First-principles data

| Compound | Space group | Case | Theory | Remark | Average electron effective mass [m₀] |
|---|---|---|---|---|---|
| Sr₄Ca₂SSe₃Te₂ | C2/m | - | DFT-PBEsol | doubtful | 0.35 |
| ordered W₀.₅Mo₀.₅S₁.₅Se₀.₅ | C2/m | isolated sheet, number of layers: 1 | HSEsol | - | 0.36 |
| ordered Zn₀.₇₅Hg₀.₂₅Se | Cm | - | DFT-PBEsol | - | 0.05 |
| ordered Li₂TlI₀.₅Cl₂.₅ | I-42m | - | DFT (LDA) | - | 0.46 |